{"formula": "orthorhombic Cu₂AgRbBr₄", "sg": "I222, orthorhombic", "xc": "DFT-HSE06", "calculated bandgap [eV]": 3.10}
{"formula": "orthorhombic Pt₃La₂Si", "sg": "Pmm2, orthorhombic", "xc": "DFT-r2SCAN", "calculated bandgap [eV]": 0.00}
{"formula": "monoclinic TiMn₇Ca₃Sr₅O₂₄", "sg": "Cm, monoclinic", "xc": "DFT-HSE06", "calculated bandgap [eV]": 2.01}
{"formula": "Tl3MnBr6", "sg": "P-1", "xc": "DFT-HSE06", "calculated bandgap [eV]": 0.49}
{"formula": "elpasolite LaLiCs₂Cl₆", "xc": "DFT-HSE06", "calculated bandgap [eV]": 6.32}
{"formula": "TlPmCdCl6", "sg": "P-31c", "xc": "DFT-HSE06", "remark": "4f levels left out", "calculated bandgap [eV]": 4.57}
{"formula": "monoclinic InSrF₅", "sg": "C2/c, monoclinic", "xc": "DFT-HSE06", "calculated bandgap [eV]": 7.34}
{"formula": "TlCoGaF6", "sg": "C2", "xc": "DFT-HSE06", "calculated bandgap [eV]": 5.12}
{"formula": "tetragonal ZnTiLa₂As₂O₂", "sg": "P4̄m2, tetragonal", "xc": "DFT-HSE06", "calculated bandgap [eV]": 0.00}
{"formula": "vanthoffite Na₆MgS₄O₁₆", "xc": "DFT-HSE06", "calculated bandgap [eV]": 7.42}
{"formula": "monoclinic Nd₂LaCs₃Se₆", "sg": "C2/m, monoclinic", "xc": "r2SCAN+rVV10", "remark": "4f levels left out", "calculated bandgap [eV]": 2.22}
{"formula": "ZnNiRhO4", "sg": "Imma", "xc": "r2SCAN+U", "calculated bandgap [eV]": 0.00}
{"formula": "trigonal RuLiRb₂Cl₆", "sg": "P3̄m1, trigonal", "xc": "DFT-HSE06", "calculated bandgap [eV]": 2.05}
{"formula": "monoclinic Re₃Tl₂S₆", "sg": "C2/c, monoclinic", "xc": "DFT-r2SCAN", "calculated bandgap [eV]": 1.45}
{"formula": "CdGaAsS", "sg": "R3m", "xc": "DFT-HSE06", "calculated bandgap [eV]": 1.40}
{"formula": "tetragonal MnNb₂B₂", "sg": "P4/mbm, tetragonal", "xc": "DFT-r2SCAN", "calculated bandgap [eV]": 0.00}
{"formula": "tetragonal AcOAt", "sg": "P4/nmm, tetragonal", "xc": "r2SCAN+rVV10", "calculated bandgap [eV]": 3.77}
{"formula": "trigonal Mn₂AtCl₃", "sg": "P3̄m1, trigonal", "xc": "DFT-HSE06", "calculated bandgap [eV]": 3.43}
{"formula": "orthorhombic HfCe₂Se₅", "sg": "Pnma, orthorhombic", "xc": "DFT-HSE06", "calculated bandgap [eV]": 1.33}
{"formula": "trigonal Sn₂Pd₂Li", "sg": "P3̄m1, trigonal", "xc": "DFT-r2SCAN", "calculated bandgap [eV]": 0.00}
{"formula": "rhombohedral U₃MnLi₃S₈", "sg": "R3̄m, rhombohedral", "xc": "DFT-HSE06", "calculated bandgap [eV]": 0.64}
{"formula": "tetragonal AmCuRa₂O₆", "sg": "I4/mmm, tetragonal", "xc": "DFT-HSE06", "calculated bandgap [eV]": 1.77}
{"formula": "Ba2ZnIn", "sg": "P4/mmm", "xc": "DFT-r2SCAN", "calculated bandgap [eV]": 0.00}
{"formula": "orthorhombic Ta₂MnCaN₄", "sg": "Cmcm, orthorhombic", "xc": "DFT-HSE06", "calculated bandgap [eV]": 0.00}